{"formula": "TiBi4", "sg": "C2/c", "case": "(001) surface plane, 9.0 Å thick layer", "xc": "r2SCAN", "mean nearest-neighbor separation [angstrom]": 2.861, "extent of the slab's atomic coordinates along the surface normal [angstrom]": 8.457, "shortest interatomic distance [angstrom]": 2.757}
{"formula": "L12 TiIr3", "sg": "Pm-3m", "case": "(311) surface, 3.5 Å film", "xc": "r2SCAN", "mean nearest-neighbor separation [angstrom]": 2.539, "extent of the slab's atomic coordinates along the surface normal [angstrom]": 2.087, "shortest interatomic distance [angstrom]": 2.469}